Formula; Space group; Functional; Distance to the next valence band [eV]
F1 I2 La1; P63/mmc; r²SCAN+rVV10; 0.00
Na4 Sn1 Te4; P212121; r²SCAN+rVV10; 0.00